DFT results

Bi2Sb6SeS11 [Pm] | rev-vdW-DF2 | mixing energy relative to BiSb3Se6 and BiSb3S6 in the Cm structure: -2.100 meV atom⁻¹